With r2SCANh, we obtain for sodium indium telluride (Na5InTe3) (No. 14) a calculated band gap of 2.57 eV.